compound & space group & functional & volume per atom [A^3/atom] \\
\hline
Sc2HfTe4 & Cmmm & WC & 27 \\